DFT results

- HgMoN2 [P63/mmc]: r2SCAN+rVV10 net spin moment 0.00 μB per atom